Simulation summary

- Sn2GeMgO4, two-dimensional structure, +1.6% uniaxial strain along the shortest lattice vector, other dimensions fixed: r2SCAN+rVV10 (remark: doubtful) ionisation energy 4.83 eV